tetragonal Sr5Ge3 in I4/mcm, No. 140 by r2SCAN, from the Fermi surface → mean plasma frequency 1.17 eV
tetragonal AlTa in P4/mmm, No. 123 by r2SCAN, from the Fermi surface → mean plasma frequency 5.57 eV
Hf5N2 in R-3m by r2SCAN, from the Fermi surface → mean plasma frequency 3.47 eV
LiSrCu in C2/m by r2SCAN, from the Fermi surface → mean plasma frequency 3.94 eV